GGA-PBEsol run on La2OSeF2 (space group R-3m) finished: mh* (harmonic average over directions) = 1.168 m_e
r²SCAN run on LiIn5S4Se4 (space group P-42m), +1% axial strain in the [110] direction (remark: doubtful) finished: mh* (harmonic average over directions) = 0.551 m_e
AK13 run on MoSe2 (space group P-6m2), under 2 GPa pressure finished: mh* (harmonic average over directions) = 1.032 m_e, median optical transition energy = 3.671 eV [lab value: MoSe2 (phase not stated): hole mass 0.75 m_e (monolayer, spin-resolved, heavier of two spin-split valence bands)]
r²SCAN run on SrCuSeF (space group P4/nmm), +1.5% biaxial (001) strain at constant perpendicular cell length (remark: doubtful) finished: mh* (harmonic average over directions) = 0.789 m_e
r²SCAN run on CdInGaGeN4 (space group I-4), -2% axial strain in the [100] direction finished: mh* (harmonic average over directions) = 0.283 m_e, strain energy per atom = 2.248 meV/atom, tension-positive uniaxial stress = -2.561 GPa
r²SCAN run on Be2Zn2STe3 (space group Pmm2), under 0.5 GPa pressure finished: mh* (harmonic average over directions) = 0.317 m_e, median optical transition energy = 5.544 eV
r²SCAN run on LiAuH2S2 (space group Pm) finished: mh* (harmonic average over directions) = 0.458 m_e
DFT-LDA run on Pb3Sb2O8 (space group C2/m), biaxially strained by +3% in the (001) plane finished: mh* (harmonic average over directions) = 1.408 m_e